Simulation summary

1. monoclinic zirconium(IV) oxide (space group P2_1/c), Ir_Zr, charge -2, spin 1/2, about C1 symmetry, nucleus: Zr with 7 O at 2.05 to 2.34 Å, 3.63 Å from the atom with the most spin: DD-PBE0 on HSE06 geometries (remark: hardly checked against measurements for such a metal; this charge is never the stable one; the isotropic part lacks core polarization) axial hyperfine parameter b of ⁹¹Zr (defined by A∥ = a + 2b) -1.44 MHz